Computed values

DFT-r2SCAN predicts that Hf3Ti3CoAs2 (P-62m) has an elastic tensor component C11 of 257 GPa, an elastic tensor component C12 of 93.8 GPa, an elastic tensor component C13 of 113 GPa, an elastic tensor component C33 of 212 GPa and an elastic tensor component C44 of 113 GPa.
r2SCAN+rVV10 predicts that C10H10BrNS (P-1) has an elastic tensor component C24 of 1.8 GPa, an elastic tensor component C25 of -0.5 GPa, an elastic tensor component C26 of 3.3 GPa, an elastic tensor component C34 of 0.7 GPa, an elastic tensor component C35 of 0.3 GPa and an elastic tensor component C36 of 0.5 GPa.
DFT-r2SCAN gives TaCu5 (P4/mmm) an elastic tensor component C11 of 201 GPa, an elastic tensor component C12 of 151 GPa, an elastic tensor component C13 of 160 GPa, an elastic tensor component C33 of 180 GPa, an elastic tensor component C44 of 112 GPa and an elastic tensor component C66 of 60.6 GPa.
DFT-r2SCAN gives NiSi2 (Cmce) an elastic tensor component C11 of 280 GPa, an elastic tensor component C12 of 98.1 GPa, an elastic tensor component C13 of 100 GPa, an elastic tensor component C22 of 296 GPa, an elastic tensor component C23 of 108 GPa and an elastic tensor component C33 of 298 GPa.
DFT-r2SCAN gives LaAg6Zn2 (P4/mmm) an elastic tensor component C11 of 108 GPa, an elastic tensor component C12 of 60.3 GPa, an elastic tensor component C13 of 80.4 GPa, an elastic tensor component C33 of 109 GPa, an elastic tensor component C44 of 45.7 GPa and an elastic tensor component C66 of 22.2 GPa.
r2SCAN+rVV10 predicts that C18H19N (C2) has an elastic tensor component C46 of 1.1 GPa.
DFT-r2SCAN predicts that BiSc(BO3)2 (R-3) has an elastic tensor component C15 of -12.2 GPa.
DFT-r2SCAN gives Sc6Cu2O (P2_1/c) an elastic tensor component C46 of 2.0 GPa.